Relaxed structures from a DFT study of gaseous WCl5(OtBu); name: (tert-butoxo)pentachlorotungsten

They can include metastable forms and fragments. An ion may have rearranged or come apart. Learned potentials proposed many of the starting structures.

The neutral form of WCl5(OtBu) (4 C, 5 Cl, 9 H, 1 O and 1 W atoms, singlet), relaxed in ωB97X-D3(BJ):
20
pbc="F F F"
W -1.224 -0.462 1.955
Cl -3.153 0.366 1.009
Cl -0.951 1.505 3.095
Cl -2.494 -1.297 3.677
Cl 0.644 -1.316 2.992
Cl -1.561 -2.488 0.881
C 1.028 1.644 -0.679
C 0.462 0.228 -0.69
C 1.548 -0.841 -0.681
C -0.567 0.016 -1.796
O -0.257 0.081 0.562
H 1.708 1.782 0.174
H 0.218 2.385 -0.612
H 1.589 1.82 -1.609
H 1.103 -1.844 -0.613
H 2.131 -0.773 -1.612
H 2.227 -0.697 0.173
H -0.073 0.122 -2.774
H -1.006 -0.99 -1.728
H -1.373 0.76 -1.724

The cation of WCl5(OtBu) (4 C, 5 Cl, 9 H, 1 O and 1 W atoms, charge +1, doublet), relaxed in ωB97X-D3(BJ):
20
pbc="F F F"
W -1.148 -0.28 1.977
Cl -3.119 0.364 1.089
Cl -1.091 1.41 3.399
Cl -2.538 -1.71 3.418
Cl 0.583 -1.337 2.964
Cl -1.73 -2.48 1.122
C 1.092 1.676 -0.8
C 0.508 0.276 -0.744
C 1.55 -0.823 -0.655
C -0.578 0.022 -1.773
O -0.215 0.224 0.596
H 1.802 1.845 0.023
H 0.301 2.439 -0.768
H 1.636 1.784 -1.75
H 1.082 -1.811 -0.531
H 2.121 -0.833 -1.596
H 2.253 -0.643 0.171
H -0.119 0.06 -2.773
H -1.029 -0.973 -1.644
H -1.363 0.79 -1.726

The anion of WCl5(OtBu) (4 C, 5 Cl, 9 H, 1 O and 1 W atoms, charge -1, doublet), relaxed in ωB97X-D3(BJ):
20
pbc="F F F"
W -1.214 -0.459 1.955
Cl -3.202 0.377 0.97
Cl -1.008 1.52 3.211
Cl -2.499 -1.425 3.642
Cl 0.733 -1.324 2.999
Cl -1.476 -2.512 0.752
C 1.064 1.647 -0.726
C 0.451 0.248 -0.666
C 1.52 -0.844 -0.661
C -0.588 0.033 -1.765
O -0.235 0.163 0.58
H 1.757 1.795 0.116
H 0.274 2.411 -0.664
H 1.615 1.778 -1.671
H 1.048 -1.83 -0.544
H 2.086 -0.818 -1.606
H 2.212 -0.696 0.181
H -0.105 0.097 -2.754
H -1.057 -0.955 -1.651
H -1.377 0.796 -1.697

The neutral form of WCl4(OtBu) (4 C, 4 Cl, 9 H, 1 O and 1 W atoms, doublet), relaxed in ωB97X-D3(BJ):
19
pbc="F F F"
W 2.412 -0.243 -0.243
Cl 3.052 -1.732 -1.841
Cl 2.129 1.282 -1.972
Cl 3.601 1.383 0.815
Cl 3.262 -1.722 1.316
C -0.812 1.5 0.408
C -0.721 0.003 0.149
C -1.379 -0.829 1.24
C -1.179 -0.384 -1.25
O 0.714 -0.334 0.215
H -0.254 2.06 -0.356
H -0.407 1.746 1.401
H -1.867 1.811 0.374
H -1.225 -1.903 1.057
H -0.966 -0.574 2.227
H -2.46 -0.626 1.248
H -0.621 0.18 -2.011
H -1.03 -1.461 -1.422
H -2.25 -0.157 -1.357

The cation of WCl4(OtBu) (4 C, 4 Cl, 9 H, 1 O and 1 W atoms, charge +1, singlet), relaxed in ωB97X-D3(BJ):
19
pbc="F F F"
W 2.455 -0.257 -0.235
Cl 2.995 -1.801 -1.758
Cl 2.386 1.22 -1.944
Cl 3.438 1.368 0.947
Cl 3.177 -1.692 1.339
C -0.812 1.513 0.398
C -0.778 0.027 0.115
C -1.31 -0.843 1.231
C -1.24 -0.364 -1.271
O 0.763 -0.307 0.094
H -0.314 2.086 -0.398
H -0.355 1.747 1.37
H -1.867 1.825 0.432
H -1.153 -1.91 1.018
H -0.851 -0.584 2.196
H -2.394 -0.665 1.308
H -0.731 0.226 -2.047
H -1.09 -1.437 -1.457
H -2.319 -0.153 -1.337

The anion of WCl4(OtBu) (4 C, 4 Cl, 9 H, 1 O and 1 W atoms, charge -1, triplet), relaxed in ωB97X-D3(BJ):
19
pbc="F F F"
W 2.42 -0.212 -0.279
Cl 3.084 -1.616 -1.99
Cl 1.776 1.393 -1.976
Cl 3.655 1.467 0.716
Cl 3.245 -1.781 1.335
C -0.737 1.471 0.416
C -0.648 -0.038 0.182
C -1.475 -0.789 1.231
C -1.095 -0.428 -1.227
O 0.7 -0.479 0.396
H -0.129 2.012 -0.322
H -0.365 1.715 1.424
H -1.784 1.808 0.336
H -1.37 -1.875 1.089
H -1.118 -0.54 2.243
H -2.541 -0.52 1.153
H -0.488 0.092 -1.981
H -0.977 -1.514 -1.369
H -2.156 -0.167 -1.377
